r2SCAN+rVV10 predicts that the reaction Hf(SCH3)3* + F* + CH3SH(g) → Hf(SCH3)4* + HF(g) at a top Hf atom (originally bonded to 6 F) on HfF4(100) slab (1.52 nm² surface cell) (remark: not checked against measurements; a state may be metastable) has a reaction energy of the ligand's uptake of 1.14 eV.

RPBE//r2SCAN+rVV10 predicts that the reaction Hf(OCH3)3* + F* + Si(CH3)3(OCH3)(g) → Hf(OCH3)4* + SiF(CH3)3(g) at a top Hf atom (originally bonded to 6 F; already out on the surface, 6.3 Å from its lattice site) on fluorinated monoclinic HfO2(-111), with 18.3 F per nm² (in a rebuilt form of the surface, 1.31 nm² cell) (remark: not checked against measurements; includes a rearrangement of the surface; the surface has many rebuilt forms, and lower ones may exist; the surface is metastable, as it has a lower form) has a reaction energy of the ligand's uptake of 0.14 eV.

rev-vdW-DF2//r2SCAN+rVV10 predicts that the reaction Al(CH3CN)* + CH3CN(g) → Al(CH3CN)2* at the added Al atom (originally bonded to 5 F) on AlF3/α-AlF3(01-12) with one AlF3 unit added (1.92 nm² surface cell) (remark: not checked against measurements; a state may be metastable) has a reaction energy of the ligand's uptake of -1.53 eV.

RPBE//r2SCAN+rVV10 predicts that the reaction Sn* + CO(g) → Sn(CO)* at a top Sn atom (originally bonded to 5 O and 1 F) on fluorinated rutile SnO2(110), with 9.3 F per nm² (1.29 nm² cell) (remark: not checked against measurements; a state may be metastable; sensitive to the slab's thickness) has a reaction energy of the ligand's uptake of 1.80 eV.

ωB97M-V//r2SCAN+rVV10 predicts that the reaction Sr(dmae)* + F* + Hdmae(g) → Sr(dmae)2* + HF(g) (dmae = 2-dimethylaminoethoxide) at a top Sr atom (originally bonded to 7 F) on SrF2(111) (1.29 nm² cell) (remark: not checked against measurements; crowded by its periodic images) has a reaction energy of the ligand's uptake of 0.28 eV.

ωB97M-V//r2SCAN+rVV10 predicts that the reaction MnI* + Cl* + HI(g) → MnI2* + HCl(g) at a top Mn atom (originally bonded to 5 Cl) on MnCl2(10-14) (1.58 nm² cell) (remark: not checked against measurements) has a reaction energy of the ligand's uptake of -0.11 eV.

r2SCAN+rVV10 gives the reaction La* + F* + Htfac(g) → La(tfac)* + HF(g) (tfac = trifluoroacetylacetonate) at a top La atom (originally bonded to 9 F) on LaF3(0001) slab (1.33 nm² surface cell) (remark: not checked against measurements) a reaction energy of the ligand's uptake of -0.22 eV.

ωB97M-V//r2SCAN+rVV10 predicts that the reaction La(C2H5)* + Cl* + C2H6(g) → La(C2H5)2* + HCl(g) at a top La atom (originally bonded to 8 Cl) on LaCl3(10-10) slab (1.96 nm² surface cell) (remark: not checked against measurements) has a reaction energy of the ligand's uptake of 2.96 eV.

RPBE//r2SCAN+rVV10 predicts that the reaction Cu(CF3COO)* + Cl* + CF3COOH(g) → Cu(CF3COO)2* + HCl(g) at a top Cu atom (originally bonded to 4 Cl) on CuCl2(001) slab (1.67 nm² surface cell) (remark: not checked against measurements; a lower magnetic state may exist; its electronic state is in doubt) has a reaction energy of the ligand's uptake of 1.07 eV.

RPBE//r2SCAN+rVV10 predicts that the reaction Y(NMe2)2* + F* + HNMe2(g) → Y(NMe2)3* + HF(g) at a top Y atom (originally bonded to 3 O and 3 F) on fluorinated bixbyite Y2O3(111), with 3.1 F per nm² (1.94 nm² cell) (remark: not checked against measurements; a state may be metastable) has a reaction energy of the ligand's uptake of 3.11 eV.

r2SCAN+rVV10 predicts that the reaction Pd(PMe3)* + PMe3(g) → Pd(PMe3)2* at a top Pd atom (originally bonded to 4 Cl) on α-PdCl2 (110) (1.55 nm² surface cell) (remark: not checked against measurements; a state may be metastable) has a reaction energy of the ligand's uptake of -1.66 eV.

RPBE//r2SCAN+rVV10 predicts that the reaction Hf(NMe2)3* + F* + HNMe2(g) → Hf(NMe2)4* + HF(g) at a top Hf atom (originally bonded to 6 F) on amorphous HfOF2 (a-HfOF2) (1.39 nm² surface cell) (remark: not checked against measurements; one site of one small amorphous model) has a reaction energy of the ligand's uptake of 2.01 eV.

r2SCAN+rVV10 predicts that the reaction Hf(CH3)3* + F* + Al(CH3)3(g) → Hf(CH3)4* + AlF(CH3)2(g) at a top Hf atom (originally bonded to 6 F) on HfF4(-111) slab (1.78 nm² surface cell) (remark: not checked against measurements) has a reaction energy of the ligand's uptake of 1.13 eV.

ωB97M-V//r2SCAN+rVV10 gives the reaction Mg(SCH3)* + F* + CH3SH(g) → Mg(SCH3)2* + HF(g) at a top Mg atom (originally bonded to 5 F) on MgF2(110) (1.58 nm² cell) (remark: not checked against measurements; a state may be metastable) a reaction energy of the ligand's uptake of 1.44 eV.

ωB97M-V//r2SCAN+rVV10 gives the reaction Sc(C2H5)* + F* + Zn(C2H5)2(g) → Sc(C2H5)2* + ZnF(C2H5)(g) at a top Sc atom (originally bonded to 5 F) on fivefold site on the (100) surface of ScF3 (1.62 nm² surface cell) (remark: not checked against measurements; includes a rearrangement of the surface) a reaction energy of the ligand's uptake of 1.24 eV.

ωB97M-V//r2SCAN+rVV10 predicts that the reaction Al(acac)* + F* + Hacac(g) → Al(acac)2* + HF(g) at a top Al atom (originally bonded to 3 F and 3 O) on fluorinated α-Al2O3(0001), with 10.2 F per nm² (in a rebuilt form of the surface, 1.37 nm² cell) (remark: not checked against measurements; crowded by its periodic images; the surface has many rebuilt forms, and lower ones may exist) has a reaction energy of the ligand's uptake of -0.63 eV.